LDA on r2SCAN+rVV10 geometries gives Y on the Hf sublattice paired with a missing O atom at the 180° ferroelectric domain wall on (010) in polar orthorhombic (Pca2₁) Hf$_{0.5}$Zr$_{0.5}$O$_2$ (X$_2$^- mode changes sign across the DW, polar layers unshifted (locally Pbca), [001] layered cation ordering, q = +1, pair at (0, 0, 0) and (0.25, -0.25, -0.25) in the nonpolar reference cell, O_3c site, 1 pair/53 Å² of DW, DW motion by O shifts across the cation plane) (remark: not checked against measurements) a clean-wall barrier for an equal wall area of 0.766 eV.

r2SCAN on r2SCAN+rVV10 geometries gives La on the Hf sublattice at the 180° domain boundary on (110) in polar orthorhombic Hf$_{0.5}$Zr$_{0.5}$O$_2$ (Pca2_1, No. 29) (with the tetragonal pattern reversed and the polar layers in register, cations ordered in planes that alternate along c, charge -1, defect at (0.5, 0.5, 0) of the non-polar parent's cell, one defect per 74 Å² of wall, wall moving with oxygen crossing the cation plane) (remark: not checked against measurements; depends on the cell's width) a clean-wall barrier for an equal wall area of 0.262 eV.

HSE06 on r2SCAN+rVV10 geometries predicts that Sc on the Hf sublattice at the 180° domain boundary on (010) in polar orthorhombic Hf$_{0.5}$Zr$_{0.5}$O$_2$ (Pca2_1, No. 29) (same tetragonal pattern in both domains, no polar-layer offset, cation species alternating by plane along [001], defect charge -1, site (0, 0, 0) of the nonpolar parent cell, wall area per defect 53 Å², wall moving by the shift-inside path (O stays within its cation tetrahedron)) (remark: not checked against measurements) has a clean-wall barrier for an equal wall area of 0.145 eV.

LDA on r2SCAN+rVV10 geometries predicts that Y on the Zr sublattice at the 180° domain boundary on (100) in polar orthorhombic ZrO$_2$ (Pca2_1, No. 29) (tetragonal mode preserved across the wall, polar layers in registry, charge state -1, defect at (0, 0, 0) in the nonpolar parent cell, one defect per 51 Å² of wall, wall motion with O remaining inside its cation tetrahedron) (remark: not checked against measurements; depends on the cell's width) has a clean-wall barrier for an equal wall area of 0.186 eV.